DFT results

formula  symmetry  theory  remark  result
Ti3HgB2F2  P3m1  r2SCAN+rVV10  the magnetic order is undecided  net magnetic moment μ 0.22 Bohr magnetons per atom
hexagonal zirconium monoxide  -  r2SCAN  -  enthalpy of formation -2.90 eV/atom